Computed values

strained cells' stresses (r2SCAN+rVV10) gives RaBa₂SrCe₃ThAs₈ (space group C2/m, monoclinic) (temperature: 600, bands: hse06, carriers: holes, doping: 19) a longitudinal elastic constant supplied to AMSET of 105 GPa.
the Bethe-Salpeter equation (on r2SCAN's bands) predicts that Cs₆Ta₅ReOCl₄F₃₀ (space group P1, triclinic) has a lowest singlet exciton binding energy from the Bethe–Salpeter equation of 3.100 eV, a singlet–triplet energy gap ΔEST of 586.1 meV and an E(first non-dark singlet) − E(S1) of 3073 meV.
r2SCANh gives Cs₂CdBeAu₂Te₄ (space group C222, orthorhombic) a volume of 35.4 Å^3/atom.
anisotropic Eliashberg theory in r2SCAN predicts that Ti2VMoC4 (space group P63/mmc) has an anisotropic Eliashberg Tc (r2SCAN) of 0.8 K.
r2SCAN+rVV10 predicts that BaPr₄Cu₄ (space group Immm, orthorhombic) has a volume of 27.4 Å^3/atom.
hybrid DFT (HSE06) gives Zn₂PdO₃ (space group P4̄m2, tetragonal) a calculated direct band gap of 1.81 eV.
r2SCAN+rVV10 predicts that Li₂SnS₃(1 0 1̄) (space group C2/m, monoclinic) has an ionisation energy of 6.09 eV.
r2SCAN+rVV10 gives Ba₈Pb₃Bi₄PtO₂₄ (space group R3̄, rhombohedral) a theoretical density of 8.31 g cm⁻³, a decomposition energy ΔEd (compound minus competing phases) of 22 meV atom⁻¹, a crystal binding energy relative to isolated atoms of 4.79 eV atom⁻¹ and an electronic DOS g(EF) of 0.26 per eV per atom.
DFT (r2SCAN) gives TlGeTaO₅ (space group Pna2₁, orthorhombic) a net magnetic moment μ of 0.00 μ_B/atom.
DFT (r2SCAN) predicts that magnesium indium telluride (space group R3̄m, rhombohedral) has a calculated Kane energy at the minimum direct band gap of 1.04 eV.
DFT (r2SCAN) gives ordered Ge₀.₅Si₀.₅Te (space group R3m, rhombohedral) a formation energy of 0.12 eV atom⁻¹.
DFT (r2SCAN) gives ZnAl₅ (space group P6₃/mmc, hexagonal) a formation energy of 0.02 eV atom⁻¹.
DFT (r2SCAN) gives RbBaTiNbO₆ (space group R3m, rhombohedral) a volume of 13.4 Å^3/atom.
r2SCAN+rVV10 predicts that the (101) surface of RbPrZnS3 (space group Pnma) has an E_surf of 0.54 J/m2.
r2SCAN+rVV10, harmonic predicts that Na₂N (space group Immm, orthorhombic) has a lowest zone-centre optical mode frequency calculated with r2SCAN (negative if imaginary) of -103 cm-1, a max. phonon frequency at q = 0 (r2SCAN, without NAC) of 2155 cm-1, a minimum r2SCAN phonon frequency at cell-doubling zone-boundary points (negative if imaginary) of -244 cm-1, a frequency of the most unstable phonon mode in r2SCAN with van der Waals corrections (negative, or 0 if none is unstable) of -244 cm-1 and a highest phonon frequency calculated with r2SCAN of 2155 cm-1.
AMSET (r2SCAN's bands fitted to HSE06's, with spin-orbit coupling) predicts that GaGeSbO₆ (space group P4₂nm, tetragonal) (temperature: 300, bands: hse06, carriers: electrons, doping: 19) has an n-type Seebeck coefficient S (10¹⁹ cm⁻³, 300 K, AMSET) of -115 μV/K, a peak n-type thermoelectric power factor S²σ at 300 K from AMSET of 3.9 μW/(cm K²), an AMSET power factor at 300 K and optimal electron doping along the most favourable axis of 4.4 μW/(cm K²), an AMSET peak σS² along the most favourable axis divided by σS² along the least favourable axis at equal n-type doping and 300 K of 1.3 and a ZT at optimal n-type doping (T = 300 K, assumed κL) of 0.11.
DFT-PBEsol gives MgHg₂(1 1 1) (space group I4/mmm, tetragonal) an E_surf of 0.59 J/m2.
r2SCAN+rVV10 predicts that Bi₂Nb₃Te₅(0 0 1) (space group P1, triclinic) has an E_surf of 0.22 J/m2.
r2SCAN+rVV10 gives OsAsSe (space group P2₁/c, monoclinic) a bulk elastic modulus of 163 GPa.
r2SCAN+rVV10 predicts that α-lanthanum disulfide (space group P2₁/c, monoclinic) has a net magnetic moment μ of 0.00 μ_B/atom.
DFT (r2SCAN) gives SnTaS₂(0001) (space group P6̄m2, hexagonal) an E_surf of 0.40 J/m2.
Boltzmann equation in r2SCAN+U predicts that LiTlFe₄O₈ (space group F4̄3m, cubic) (temperature: 300, grain: 50) has a mean relative phonon linewidth at 300 K (BTE, r2SCAN+U) of 1.85 % and an off-diagonal share of the phonon thermal conductivity at 300 K in an r2SCAN+U BTE calculation of 6.66 %.
G0W0 with spin-orbit coupling predicts that Ge₄Si₅O₁₈ (space group C2, monoclinic) has a calculated VBM–CBM gap of 8.32 eV.
DFT (r2SCAN) gives scandium arsenate (space group Cmmm, orthorhombic) a high-frequency dielectric constant ε∞ (r2SCAN) of 4.36.